Simulation summary

Crystal  Symmetry  Method  Modulus of rigidity [GPa]  Young modulus [GPa]
RbAl$_{6}$Si$_{2}$F$_{27}$  C2, #5  r2SCAN  37  86